DFT results

HCl-modified a-InGaZnO₄ (12.0 HCl per nm² added to the bare surface), recoil ejection of Ga(OH2) from the surface, E_recoil = 20.41 eV applied to Ga(OH₂) as a whole along the outward surface normal, 4 Ga-O surface bonds, Ga 6.90 Å below the topmost atom, 1.16 nm² cell, 0 K, single trajectory, desorbing fragment = kicked atoms and any ligands dragged along, minus those lost
functional: r2SCAN molecular dynamics
remark: may be off, as the trajectory didn't conserve energy well; a learned potential made the glass
maximum decelerating force on the outgoing fragment: 9.35 eV/Å
Δz at F_max for the departing fragment: 1.04 Å

monolayer of MoS2, then modified (S replaced by 2 O: 8.6 per nm²), recoil ejection of MoO from the surface, 11.96 eV recoil along the outward surface normal applied to MoO as a unit, bridging ligands included, 3 Mo-S, 3 Mo-O and 1 O-Mo surface bonds, Mo 3.35 Å beneath the topmost atom, 1.40 nm² supercell, T = 0 K, single MD trajectory, fragment taken as the kicked atoms with any ligands carried along, less any that detached
functional: r2SCAN molecular dynamics
maximum decelerating force on the outgoing fragment: 5.46 eV/Å
Δz at F_max for the departing fragment: 0.40 Å